DFT results

Within HSE, Ag3PO4 (P-43n) is found to have a calculated bandgap of 1.77 eV.

Li₂Cd₂Zn (R3̄m) was studied in GGA-PBEsol, where its calculated bandgap equals 0.00 eV.